Simulation summary

ordered SrCaSi0.5Ge0.5 (Imma, orthorhombic), (001) in-plane biaxial strain of +3%, no out-of-plane cell relaxation; CHGNet 0.3.0+D3(BJ) (machine-learned potential) (remark: doubtful: it relaxed to a cell whose proportions differ from the given one's by over 8%); energy relative to the unstrained cell 11.67 meV/atom; mean in-plane stress, positive in tension 1.885 GPa